DFT results

With DFT (r2SCAN), we obtain for Pb9Nb8S16F18 (P-3) an E_f of -1.9 eV atom⁻¹.
With DFT (r2SCAN), we obtain for orthorhombic HfNiB (Pnma) an E_f of -0.6 eV atom⁻¹.
With DFT (r2SCAN), we obtain for tetragonal La₂SiO₃S₂ (I4/m) an E_f of -3.0 eV atom⁻¹.
With DFT (r2SCAN), we obtain for rhombohedral Rb₄MgW₂O₆F₆ (R-3m) an E_f of -2.9 eV atom⁻¹.
Calculations on trigonal Hf₂CI₂ (P-3m1) with r²SCAN+rVV10 yield an E_f of -1.0 eV atom⁻¹.
With DFT (r2SCAN), we obtain for orthorhombic Mn₂Fe₃AlB₄ (Pmmm) an E_f of -0.3 eV atom⁻¹.
With r²SCANh, we obtain for wurtzite ZnS an E_f of -1.0 eV atom⁻¹. Experimentally, ZnS (zinc blende, F-43m) has a formation enthalpy of -49.2 kcal/mol (298 K).
Calculations on monoclinic NbNi₄IrCuTe₂ (C2/m) with DFT (r2SCAN) yield an E_f of -0.2 eV atom⁻¹.